r2SCAN molecular dynamics gives the recoil ejection of F from the surface of Si0.5Ge0.5(100)-(2×1), with one H on each dimer atom, then modified (H replaced by F: 3.3 per nm²) (kick along the outward normal to the F atom, which has 1 F-Si bond to the surface and is outermost, 1.22 nm² cell at 0 K) (remark: not checked against measurements) a residual outward Ek of escaped F (est., E_recoil = 6.813 eV) of 0.17 eV and a residual outward Ek of escaped F (est., E_recoil = 8.475 eV) of 2.11 eV.